According to DFT-PBEsol, Rh_5/β-Si3N4(10-10) with surface NH2 and NH densities of 4.5 and 4.5 nm⁻², respectively (unreacted with the surface) (remark: the same calculation in r2SCAN+rVV10 missed its lab check; may include a change of the surface itself; an atom lies within the surface; the flat form isn't level) has an energy of the heaped or upright form less the flat-lying form of -2.18 eV.
At the DFT-r2SCAN level, near-interface V_O, monoclinic ZrO2(001) on amorphous SiO2 (0.7 Å into the monoclinic ZrO2 from interface 1, total charge +1, reaction: H in the O vacancy → the vacancy + H on a nearby anion) (remark: one path at one site in one model; a doubtful saddle; no saddle lies above both ends; only H's modes are counted; not checked against measurements) shows a forward-barrier shift from zero-point motion with hydrogen of 0.030 eV, a ZPE correction to the forward barrier (D) of 0.021 eV, a zero-point correction to the reverse barrier with hydrogen of 0.000 eV, a ZPE correction to the reverse activation energy (D) of 0.000 eV, a ΔZPE of reaction for H of 0.030 eV and a ΔZPE of reaction for D of 0.021 eV.
According to DFT-r2SCAN, Si_Ni–Ni_i complex in NiSi2 (nickel disilicide) [Fm-3m] (lowest such form found) has a point-defect relaxation volume from a 96-site supercell calculation of 25.9 Å3, a Bader charge of the Si antisite atom of 0.84 e and a Bader charge on the interstitial Ni atom of -1.07 e.
At the r2SCAN with semicore states level, a Ga atom (bonded to 5 O at 1.82 to 2.11 Å) in InGaZnO4 with an amorphous structure (defect-free, quenched sample 5) (remark: such values missed their lab check; a learned potential made the glass) shows a ⁷¹Ga C_Q of -19.7 MHz.
According to CCSD(T)//PBE0-D3(BJ), the gas-phase reaction SeMe(tBu) → SeMe + tBu has a BDE at 298 K of 252.9 kJ/mol.
According to r2SCAN+rVV10, a surface N atom (bonded to 3 Al, and to Al of the adsorbate; 1.7 Å below the adsorbate-free surface's top heavy atom) beside the adsorbed product of the step N-H* + AlEt3 → N-AlEt2* + C2H6 on AlN(10-10) with one NH2 on each surface Al atom and one H on each surface N atom (coverage 1.08 per nm²) (remark: the product may have lower forms) has a shortest N–Al bond length of 1.88 Å, a distance from N to its farthest bonded Al neighbor of 1.90 Å and a substrate–adsorbate bond distance d(N–Al) of 1.96 Å.
According to r2SCAN with a full core hole, an O atom (neighbours Zn at 1.99 Å (which has 4 O), Zn at 2.07 Å (5 O), In at 2.13 Å (4 O), In at 2.16 Å (4 O); 2.43 Å from the defect) at an O vacancy (charge 0; the missing O was bonded to 4 In; nearest metals In at 2.0 Å, In at 2.0 Å, In at 2.5 Å, In at 3.0 Å and Zn at 3.4 Å) in amorphous 10:1:1 indium-gallium-zinc oxide (1 eV broadening, energy scale calibrated to ZnO's measured peak) (remark: not checked against measurements; a learned potential made the glass; it may ionize in a larger cell) has a σ_peak (O K-edge absorption, 1st of 3 peaks) of 0.95 Mb, an O K-edge XAS peak cross-section (peak 2 of 3) of 0.89 Mb and a σ_abs at the 3rd of 3 O K-edge peaks of 0.53 Mb.
According to PBEsol on rescaled r2SCAN geometries, a freestanding 0.95-nm-thick (100)-oriented thin film of Rh (rhodium metal) [Fm-3m] (5 atomic layers, 300 K, current along [011]) (remark: not checked against measurements) has a ballistic electrical conductance per unit transverse length of 21.9 G₀/nm, a ballistic conductance normalised to cross-sectional area of 1.79 ×10¹⁵ S/m², a ballistic conductance per unit area relative to bulk of 0.771 and a conductivity relative to bulk at the same constant relaxation time of 0.591.
At the DFT-r2SCAN level, Cu at the coincidence interface of Ir(111) with O-terminated α-quartz SiO2(0001) (most stable site, one solute atom per 0.83 nm², matched at 13:4 surface cells, rotated by 13.9°, SiO2 strained by -0.4% and -0.4%) (remark: an idealized interface, with no sites tried inside the SiO2; the partner has distorted) shows a r_min(Cu–Ir) measured from the solute of 2.66 Å, a r_min(Cu–O) measured from the solute of 3.00 Å, a r_min(Cu–Si) measured from the solute of 3.47 Å, a QTAIM charge of the Cu solute of 0.39 e and a Cu solute Voronoi volume of 16.4 Å3.
At the scalar-relativistic LDA level, an isolated pair of neutral Cu and Cd atoms (lowest electronic state found, relative to the separate atoms) (remark: not checked against measurements) shows an interatomic potential at 0.3 Å of 8693.5 eV, an interatomic potential at 0.35 Å of 5834.1 eV, an interatomic potential at 0.4 Å of 4057.5 eV, an interatomic potential at 0.45 Å of 2926.2 eV, an interatomic potential at 0.5 Å of 2104.3 eV and an interatomic potential at 0.6 Å of 1104.2 eV.
According to r2SCAN+rVV10, La/Nb co-substituted HfO2 (monoclinic, P21/c) with cation fractions of 12.5% and 12.5%, respectively (stress-free, one quasi-random Hf24La4Nb4O64 cell) (remark: not checked against measurements) has a shortest lattice parameter of the pseudocubic cell of 5.168 Å, a middle pseudocubic lattice parameter of 5.214 Å and a longest cell edge in the pseudocubic setting of 5.379 Å.
At the HSE06 on r2SCAN geometries level, a Zn atom (bonded to 4 O; 2.91 Å from the defect) at interstitial H (charge +1; as a hydroxyl; nearest metals Zn at 2.4 Å, In at 2.5 Å, In at 2.8 Å, Ga at 2.9 Å and Zn at 2.9 Å) in amorphous 1:3:2 indium-gallium-zinc oxide (remark: such values missed their lab check; a learned potential made the glass) shows a ⁶⁷Zn NMR quadrupolar coupling parameter C_Q of 19.3 MHz.
According to HSE06 ΔSCF on r2SCAN geometries, a nearest-neighbor H_i–Si_Ge pair in alpha-germanium (at the measured lattice, charge -1, atom: Ge with 1 Si at 2.39 Å and 3 Ge at 2.44 to 2.45 Å, 2.4 Å from the defect) (remark: such values missed their lab check; one k-point can split like atoms by about 0.3 eV) has an E_B(Ge 2p) − E_B(Ge 2p, perfect crystal) of -0.40 eV.
According to rev-vdW-DF2, the reaction dmap* → CH3N(CH2)CH2CH(CH3)O* + H* on Ni-terminated δ-Ni2Si(100) (axes b < a < c) (dmap: 1-dimethylamino-2-propoxide) (remark: not checked against measurements) has a reaction energy with each species adsorbed separately of 0.41 eV.
At the DFT-r2SCAN level, (111) cleavage through a layer of substitutional N on Si sites in Si (silicon) [Fd-3m] (1.95 N per nm² or 1 per 4 primitive cells of the plane, neutral cell, cut between atomic planes 2.36 Å apart) shows a cohesive stress at a rigid separation of 2.2 Å of 2.51 GPa.
At the HSE06-D3(BJ)//r2SCAN+rVV10 level, the reaction AsH2C(CH3)3(g) → AsHC(CH3)3* + H* (dissociative adsorption; AsHC(CH3)3 goes to the Si atom and H to the Ge atom) at the two atoms of one dimer (bare Si and bare Ge) on clean Si(001)-2×1 (2.36 nm² cell) (remark: not checked against measurements) shows an energy of adsorption before reaction, with negative values for bound states of -1.81 eV and an energy of reaction, from isolated reactants to product of -2.32 eV.
At the r2SCAN ΔSCF level, P on Al's site in alpha-Al2O3 [R-3c] (charge -2, atom: O with 3 Al at 1.83 to 1.92 Å and 1 P at 1.94 Å, 1.9 Å from the defect) (remark: such values missed their lab check) shows an E_B(O 1s) − E_B(O 1s, perfect crystal) of -1.24 eV, an initial-state contribution to the O 1s core-level shift relative to the perfect crystal of -0.64 eV and a final-state term of the O 1s CLS (referenced to the defect-free bulk) of -0.60 eV.
According to HSE06 + Boltzmann transport with a constant mean free path, Sr3Hg2 [P4/mbm] (r2SCAN structure) (remark: the same calculation in r2SCAN missed its lab check; a lower, magnetic state may exist; the mean Hall coefficient's sign depends on the scattering that is assumed) has a 295 K ordinary Hall coeff. (low field, B along a, − for electrons, + for holes) of -4.12 ×10⁻¹⁰ m³/C, an ordinary weak-field Hall coefficient at 295 K with the field along the c axis (negative for electron-like carriers) of 2.58 ×10⁻¹⁰ m³/C and a direction-averaged initial slope dρ_H/dB of the ordinary Hall resistivity at 295 K (negative if electron-like) of -1.89 ×10⁻¹⁰ m³/C.
At the ωB97M-V//ωB97X-D3(BJ) level, gaseous CF3NO (name: trifluoronitrosomethane) shows an energy of the relaxed cation relative to the cation at the neutral geometry of -1.09 eV and a change in anion energy upon geometry optimization from the neutral structure of -0.90 eV.
According to DD-RSH-CAM, the Fe_i defect in zinc-blende ZnSe has a shortest Fe–Se bond length, q = +2 of 2.47 Å and a shortest Fe–Zn bond length, q = +1 of 2.61 Å.
According to DFT-r2SCAN, wurtzite GaN with Y on 16.7% of the cation sites ((0001) film at +2% biaxial strain, one quasi-random Ga40Y8N48 cell, uniform polarization reversal through the layered hexagonal structure) (remark: not checked against measurements) has an energy barrier for polarization reversal of 361.8 meV per formula unit and an energy of the switched state referenced to the as-built state, dopants staying on the same sites of 0.9 meV per formula unit.
According to ωB97M-V/SMD//B3LYP-D4, the first intermediate in the aqueous cleavage of the Si-O bond of Si(OH)3-OH by HF2⁻ with NH4⁺ (3 further explicit waters, etchant at 1 mol/L, its parts already together, associative path; at this point: adduct) has a WBI of the Si–O bond to the leaving group of 0.54, a q_IAO(central Si) of 1.92 e, an intrinsic atomic orbital (IAO) charge of the departing oxygen of -0.87 e and a bond order (Wiberg) of the new Si–F linkage of 0.48.
According to harmonic transition-state theory on RPBE//rev-vdW-DF2, the reaction SiHCl2* → SiHCl* + Cl* on Ru(0001) (remark: the barrier may be far too high, as the path may not begin at the reactant's lowest pose) has a log10(k_f/s⁻¹) at 200 °C of 4.1, a log10(k_f/s⁻¹) at 300 °C of 5.5, a log10(k_f/s⁻¹) at 400 °C of 6.5 and a lg(k_rev/s⁻¹) at 300 °C, site-normalised, unit coverages of 1.0.
According to r2SCAN + Boltzmann transport with a constant relaxation time, Mo5Ge3 [I4/mcm] (r2SCAN structure) (remark: this method missed its lab check on Hall coefficients for a constant mean free path) has a 295 K ordinary Hall coeff. (low field, B along a, − for electrons, + for holes) of -3.63 ×10⁻¹⁰ m³/C, an ordinary weak-field Hall coefficient at 295 K with the field along the c axis (negative for electron-like carriers) of 2.80 ×10⁻¹⁰ m³/C and a direction-averaged initial slope dρ_H/dB of the ordinary Hall resistivity at 295 K (negative if electron-like) of -1.49 ×10⁻¹⁰ m³/C.
According to DFT-r2SCAN, slip by [10-1] on (010) in TiSi2 [Cmcm] (between atomic planes 1.58 Å apart, axes a < c < b) (remark: not checked against measurements) has a γ_us (normal and lateral relaxation) of 1794 mJ/m² and a fraction of the full slip at which the generalized stacking fault energy peaks, also relaxed laterally of 0.75.
At the PBE0-D3(BJ)//ωB97X-D3(BJ) level, the gas-phase ligand exchange MoF6 + Zn(C2H5)2 → Mo(C2H5)F5 + Zn(C2H5)F (remark: not checked against measurements) shows a 298 K reaction enthalpy of -12.3 kJ/mol.
According to LC-ωPBE-D3(BJ)/SMD//B3LYP-D4, the breaking of the Si-O bond of SiF3-OH with H3PO4 as the aqueous etchant (3 further explicit waters, etchant at 1 mol/L, associative path) (remark: this method missed its lab check; the vibrations don't confirm a saddle) has a Gibbs energy of activation Δ‡G for TS1 measured from the isolated reactants (formation of the Si-O bond, 25 °C) of 31.5 kJ/mol.
At the r2SCAN with semicore states level, a Ga atom (bonded to 4 O at 1.83 to 1.89 Å) (the lower in coupling of 2 such) in amorphous In-Ga-Zn oxide (In:Ga:Zn = 3:1:2) (defect-free, quenched sample 5) (remark: such values missed their lab check; a learned potential made the glass) shows a ⁷¹Ga C_Q of 16.5 MHz.
According to LAK + Landauer transport, P at the Σ3 (112)[1-10] symmetric tilt grain boundary in fcc Ir (interstitial, 1.38 solute atoms per nm²) (remark: the same calculation in r2SCAN missed its lab check on pure metals' clean boundaries; may not be converged) has an increase in resistance-area product over the clean boundary of -0.064 fΩ m², an AR of 0.539 fΩ m², an average reflection probability R of 51.4 % and an area-normalized Landauer conductance of 0.9533 ×10¹⁵ S/m².
At the B3LYP-D4/C-PCM level, the second intermediate in the aqueous cleavage of the Ge-Si bond of Ge(SiH3)(OH)2-SiH3 (a cluster model of SiGe) by water (helped by ethylenediamine) (3 further explicit waters, etchant at 1 mol/L, associative path; at this point: with the bond broken and a new group on the center) shows a Ge-Si bond distance (bond to the leaving group) of 4.142 Å.
At the rev-vdW-DF2 level, the reaction SiCl2* → SiCl* + Cl* on Si/Ti-terminated Ti5Si3(0001) (remark: this method missed its lab check; the program warned about an electronic state; the barrier may be too low, as DFT didn't follow the whole path; the saddle is mainly another motion than the bond's breaking) shows an activation energy (E_a) relative to the adsorbed reactant state of 0.64 eV and a transition-state energy relative to the gas-phase reactant of -2.96 eV.
According to RPBE-D3(0) on r2SCAN+rVV10 geometries, a single Br atom on a freestanding 1H-WS2 monolayer with one S vacancy in the top surface (remark: r2SCAN+rVV10 missed the one such barrier measured; bonds of the sheet break open; partly strain, at r2SCAN+rVV10's lattice constant) has an energy of the membrane-crossing transition state relative to the separated atom and sheet of 6.53 eV and an energy relative to ½ Br2 (at the transition state for passing through) of 7.64 eV.